First-principles data

Task: estimate the PBEsol on r2SCAN geometries result for Rh substituting for vanadium in vanadium nitride (V₂N) (P3̄1m) (remark: not checked against measurements).
Answer: dissolution energy of Rh with elemental bulk Rh and V as reference states 2.32 eV